First-principles data

1. Cs5TlTe2S (Pm): optB86b-vdW computed band gap 1.39 eV
2. Tl2Cu2SnSe4 (Ccce), ISPIN = 1: r2SCAN+rVV10 computed band gap 0.06 eV
3. AgCuF4 (P21/c): DFT-HSE06 computed band gap 2.60 eV
4. Y4Te3Se3 (R3m): DFT-HSE06 computed band gap 1.50 eV
5. Au3O2(CO3) (P-1): DFT-HSE06 computed band gap 1.60 eV
6. LiBiSe2 (P-3m1): HSEsol computed band gap 1.51 eV
7. LiBaP7 (R3m): DD-r2SCANH with spin-orbit coupling computed band gap 2.62 eV
8. KYTa2O7 (I-4m2): DFT-HSE06 computed band gap 3.73 eV
9. tetragonal LiYF4: DFT-HSE06 computed band gap 10.41 eV; vs measured: band gap = 10.0 eV (scheelite)
10. NiAs-type TiAs (P63/mmc): DFT-r2SCAN computed band gap 0.00 eV
11. Cs6K6As2Te3 (R-3m): DFT-PBE computed band gap 0.45 eV
12. FrBeHBr2 (P2_12_12_1): HSE06+D3 computed band gap 5.87 eV